hexagonal lanthana (P-3m1), Ni dopant on a La site, charge +1, spin 2, about Cs symmetry, nucleus: Ni with 4 O at 1.86 to 1.93 Å, part of the defect and with the most spin by HSE06 (remark: not checked against measurements; a lower, rearranged state exists) => quadrupole coupling eQVzz/h of ⁶¹Ni -38.0 MHz, field-gradient asymmetry η 0.13
sigma-9 (221)[1-10] symmetric tilt grain boundary in bcc Mo containing Sb, 0.89 nm² per solute atom by RPBE (remark: only its sign in r2SCAN was checked against measurements) => Rice-Wang change in the work of separation per solute atom (negative if embrittling) (solute at its most stable site on either fracture surface) -2.24 eV
gas-phase dissociative ionization e⁻ + ZrH(vinyl)3 → ZrH(vinyl)2⁺ + C2H3 + 2 e⁻ by r2SCAN-D4//ωB97X-D3(BJ) (remark: not checked against measurements) => thermochemical threshold energy at 0 K 9.44 eV
zinc oxide, complex of a missing Zn atom and a N dopant on an O site, total spin moment of 1 μB in the +2 charge state and 2 μB in the +1 charge state by HISS (remark: one charge is never the lowest (negative U); the same atoms are lower as another defect; it has rearranged away from the named sites) => mass-weighted displacement ΔQ between the charge states (+2/+1) 12.72 amu^½ Å, largest displacement of an atom between the charge states (+2/+1) 1.80 Å
gaseous BEtCl2, name: dichloro(ethyl)borane by binary-encounter-Bethe (BEB) theory on G0W0 levels//ωB97X-D3(BJ) (remark: not checked against measurements) => total electron-impact ionization cross section at 12 eV 0.0772 Å², total electron-impact ionization cross section at 15 eV 1.51 Å², total electron-impact ionization cross section at 20 eV 4.95 Å², total electron-impact ionization cross section at 30 eV 9.80 Å², total electron-impact ionization cross section at 50 eV 13.7 Å², total electron-impact ionization cross section at 70 eV 14.4 Å²
an adlayer of ZrCp on Al-terminated D023-ZrAl3(110), 2.45 nm² cell by rev-vdW-DF2 (remark: not checked against measurements) => mean formation energy per adsorbate (3.7 per nm², against Zr(s), CH4(g) and H2(g)) 3.83 eV, mean formation energy per adsorbate (4.1 per nm², against Zr(s), CH4(g) and H2(g)) 4.02 eV
gas-phase dissociative ionization e⁻ + Mn(OH)(hfac) → Mn(hfac) + OH⁺ + 2 e⁻, hfac: hexafluoroacetylacetonato by ωB97M-V//ωB97X-D3(BJ) (remark: not checked against measurements) => thermochemical threshold energy at 0 K 17.36 eV
zinc-blende GaP (F-43m), Sn on P's site, charge +1, spin 1, about C3v symmetry, nucleus: P with 4 Ga at 2.35 to 2.36 Å, 7.72 Å from the atom with the most spin, mean of 6 alike by PBEsol on HSE06 geometries (remark: the ground state is unsure) => net spin on the atom (in its Voronoi cell) 0.024 electrons